Computed values

| crystal | symmetry | system | measured | method | result |
|---|---|---|---|---|---|
| Hf4CN | I-4m2 | -1.5% biaxial strain in the (001) plane | - | PBEsol | lattice constant a 4.407 Å; lattice constant c 9.479 Å; density 13.35 g/cm³; mean distance to the nearest neighbour 2.208 Å; shortest distance from C to its first shell of neighbours 2.208 Å; longest distance from C to its first shell of neighbours 2.237 Å |
| Al2AsSb | P4/mmm | at 1 GPa | - | TPSS | volume 20.9 Å³ per atom |
| trigonal BiCuNF | P3m1 | - | - | WC | volume 17.0 Å³ per atom |
| rhombohedral Pb2Si3CGe4 | R3m | under an applied pressure of 1.5 GPa | - | PBEsol | lattice constant a 3.895 Å; lattice constant c 49.89 Å; density 6.089 g/cm³; mean distance to the nearest neighbour 2.313 Å; shortest distance from Ge to its first shell of neighbours 2.356 Å; longest distance from Ge to its first shell of neighbours 2.617 Å |
| M'-YTaO4 | P2/c | -3.6% biaxial strain in the (001) plane | - | PBEsol | hole mass (harmonic mean over directions) 1.931 m_e; energy relative to the unstrained cell 31.44 meV/atom; mean in-plane stress, positive in tension -11.94 GPa |
| tetragonal RuTiSr2S6 | I4/m | - | - | MACE-MPA-0 (machine-learned potential) | shear modulus (Hill average) 30.16 GPa; Young's modulus (Hill average) 80.74 GPa; elastic constant C11 126.4 GPa; elastic constant C12 59.11 GPa; elastic constant C13 63.49 GPa; elastic constant C33 124.7 GPa |
| orthorhombic Al2GaB3N6 | Amm2 | - | - | HSE06@PBE | calculated band gap 4.56 eV |
| 2H-WSe2 | P63/mmc | at 1 GPa | - | PBE+D3(BJ) | lowest optical phonon at the zone centre (negative if imaginary) 29.27 cm⁻¹; mean electronic relative permittivity 13.37 |
| rhombohedral NbTaLi2O6 | R-3 | - | - | HSE06@PBE | calculated smallest direct gap 4.844 eV |
| monoclinic KHSO4 | P21/c | - | - | HSE06@PBE | calculated smallest direct gap 7.543 eV |
| alpha-Sn | Fd-3m | - | Debye temperature 210 K (gray, calorimetric, low-temperature limit); Sn (I41/amd): Vickers hardness 5 kgf/mm², longitudinal speed of sound 3.32 km/s (293 K, isotropic solid), transverse speed of sound 1.7 km/s (isotropic) | LDA | Vickers hardness (empirical estimate) 3.471 GPa; longitudinal speed of sound in a polycrystal 3.622 km/s; transverse speed of sound in a polycrystal 1.998 km/s; elastic Debye temperature 204.2 K |
| cubic AgLuRb2I6 | Fm-3m | in the unit cell of K2LuAgI6 | - | PBE+D3 | calculated band gap 2.18 eV |